Calculated properties

* gaseous In(OAc)2, name: bis(acetato)indium: binary-encounter-Bethe (BEB) theory on G0W0 levels//ωB97X-D3(BJ) (remark: this method missed its lab check) peak total electron-impact ionization cross section 19.9 Å²